1. amorphous In-Ga-Zn oxide (In:Ga:Zn = 1:1:2), In atom (with a share of the trapped electrons; neighbours O at 2.12, 2.18 and 2.50 Å; nearest metal Zn at 2.68 Å; 3.03 Å from the defect) at an O vacancy holding one H (charge -1; as H on metal; the missing O was bonded to 2 In and 2 Zn; nearest metals Zn at 1.9 Å, In at 2.1 Å, Zn at 2.7 Å, In at 3.0 Å and Ga at 3.2 Å): r2SCAN ΔSCF (remark: not checked against measurements; a learned potential made the glass; metals trap two of the electrons, and in HSE06 such forms are almost never as stable as charge +1; without the cell's charged background, about 0.2 eV higher per unit of positive charge) E_B(In 3d) − ⟨E_B(In 3d, defect-free film)⟩ 0.09 eV
2. InP (indium(III) phosphide), Na_In defect, charge -2, atom: In with 4 P at 2.50 to 2.58 Å, 4.2 Å from the defect: PBEsol ΔSCF on r2SCAN geometries (remark: such values missed their lab check, which had only other elements; one k-point can split like atoms by about 0.3 eV) In 3d core-level shift relative to the perfect crystal -0.54 eV
3. In-Ga-O in the amorphous phase (In:Ga at. ratio 3:1), In atom (with a share of the trapped electrons; neighbours O at 2.07, 2.13, 2.15 and 2.45 Å; nearest metal In at 2.91 Å; 2.76 Å from the defect) at interstitial H (charge -1; as a hydroxyl; nearest metals Ga at 2.7 Å, Ga at 2.7 Å, In at 2.8 Å, In at 2.8 Å and Ga at 3.2 Å): r2SCAN ΔSCF (remark: not checked against measurements; a learned potential made the glass; metals trap two of the electrons, and in HSE06 such forms are almost never as stable as charge +1; includes a lasting rearrangement of the glass; without the cell's charged background, about 0.2 eV higher per unit of positive charge) E_B(In 3d) − ⟨E_B(In 3d, defect-free film)⟩ -0.27 eV
4. amorphous oxide with a metal composition of In:Ga:Zn = 10:1:1, In atom (with a share of the trapped electrons; neighbours O at 2.05, 2.23, 2.28, 2.41 and 2.53 Å; nearest metal In at 2.75 Å; 2.81 Å from the defect) at an O vacancy holding one H (charge -1; as H on metal; the missing O was bonded to 4 In; nearest metals In at 2.0 Å, In at 2.4 Å, Zn at 2.6 Å, In at 2.8 Å and In at 2.8 Å): LAK ΔSCF on r2SCAN geometries (remark: not checked against measurements; a learned potential made the glass; it may ionize in a larger cell; metals trap two of the electrons, and in HSE06 such forms are almost never as stable as charge +1; includes a lasting rearrangement of the glass; without the cell's charged background, about 0.2 eV higher per unit of positive charge) E_B(In 3d) − ⟨E_B(In 3d, defect-free film)⟩ -0.23 eV